First-principles data

Compound & Space group & Case & Method & Result & experiment \\
\hline
hafnium titanium aluminum carbide (HfTi₅AlC₃) & R3m, No. 160 & Hf-site Zr, on 1 of 4 sublattice sites & DFT-r2SCAN & lattice constant a 3.068 Å; lattice constant c 50.61 Å; mean distance from the doped site to its 12 nearest neighbours 3.112 Å; change in volume per atom 0.219 % & - \\
MgC2 & P42/mnm & Au substituting for Mg, 6.25% Au & DFT-r2SCAN & lattice constant a 3.932 Å; lattice constant c 4.963 Å; mean distance from the doped site to its 2 nearest neighbours 2.039 Å; change in volume per atom 0.390 % & - \\
Ta-Nb-Mo compound TaNb₂Mo₃ & P4/mmm, No. 123 & - & DFT-r2SCAN & lattice constant a 3.219 Å; lattice constant c 9.653 Å & - \\
Ru-Ir compound Ru₄Ir & R3̄m, No. 166 & Ir-site Cu, on 1 of 7 sublattice sites & DFT-r2SCAN & lattice constant a 2.679 Å; lattice constant c 32.89 Å; mean distance from the doped site to its 12 nearest neighbours 2.701 Å; change in volume per atom -0.389 % & - \\
Zr₆C₅O & C2/m, No. 12 & C-site N (site 1 of 3), on 1 of 20 sublattice sites & DFT-r2SCAN & lattice constant a 5.741 Å; lattice constant b 9.951 Å; lattice constant c 5.742 Å; mean distance from the doped site to its 6 nearest neighbours 2.341 Å; change in volume per atom -0.314 % & - \\
Sr2CoPdN & P4/mmm & K substituting for Sr, 1 in 12 & DFT-r2SCAN & lattice constant a 5.411 Å; lattice constant c 3.471 Å; mean distance from the doped site to its 2 nearest neighbours 2.792 Å; change in volume per atom 0.820 % & - \\
HgZn₄SSe₄ & F222, No. 22 & - & DFT-r2SCAN & lattice constant a 5.683 Å; lattice constant b 5.695 Å; lattice constant c 28.80 Å; density 5.772 g/cm³; mean distance to the nearest neighbour 2.447 Å; mean distance from Se to its 4 nearest neighbours 2.503 Å & - \\
Sc2C & P-3m1 & Si substituting for C, 1 in 9 & DFT-r2SCAN & lattice constant a 3.380 Å; lattice constant c 5.703 Å; mean distance from the doped site to its 6 nearest neighbours 2.541 Å; change in volume per atom 4.199 % & - \\
ordered RhGa₀.₂₅Al₀.₇₅ & P4/mmm, No. 123 & - & DFT-r2SCAN & lattice constant a 4.222 Å; lattice constant c 5.961 Å; density 8.788 g/cm³; mean distance to the nearest neighbour 2.583 Å; mean distance from Ga to its 8 nearest neighbours 2.587 Å & - \\
Sc-Ir-Pt-Zn compound Sc₄IrPt₂Zn & R3̄m, No. 166 & Sc-site Mg (8-fold site), on 1 of 16 sublattice sites & DFT-r2SCAN & lattice constant a 4.606 Å; lattice constant c 22.77 Å; mean distance from the doped site to its 8 nearest neighbours 2.832 Å; change in volume per atom -0.683 % & - \\
BaH₂At & Cm, No. 8 & - & DFT-PBEsol & lattice constant a 6.537 Å; lattice constant b 6.569 Å; lattice constant c 10.34 Å & - \\
Cd₇S₂Te₅ & R3m, No. 160 & Cd-site Hg (site 6 of 7), on 1 of 21 sublattice sites & DFT-r2SCAN & lattice constant a 4.500 Å; lattice constant c 77.30 Å; mean distance from the doped site to its 4 nearest neighbours 2.753 Å; change in volume per atom 0.076 % & - \\
LaY2Ga6 & P-31m & Sn substituting for Ga, 1 in 18 & DFT-r2SCAN & lattice constant a 7.349 Å; lattice constant c 4.269 Å; mean distance from the doped site to its 3 nearest neighbours 2.587 Å; change in volume per atom 1.390 % & - \\
α-quartz germanium(IV) oxide & P3₁21, No. 152 & - & DFT-HSE06 & lattice constant a 5.064 Å; lattice constant c 5.697 Å; density 4.120 g/cm³; mean distance to the nearest neighbour 1.739 Å; shortest distance between two atoms 1.739 Å & a = 4.99, c = 5.65 Å (α, quartz type (C8)), density 4.25 g/cm³ (hexagonal, 298 K) \\
BaMnS2O8 & R-3 & H substituting for O (3-fold site), 1 in 32 & DFT-r2SCAN & lattice constant a 4.948 Å; lattice constant c 22.20 Å; change in volume per atom 0.241 % & - \\
titanium niobium boride (TiNb₃B₄) & Pmm2, No. 25 & - & DFT-r2SCAN & lattice constant a 3.138 Å; lattice constant b 3.281 Å; lattice constant c 8.705 Å & - \\